HfZr3C2 in P-6m2 by r²SCAN -> formation energy per atom -0.66 eV atom⁻¹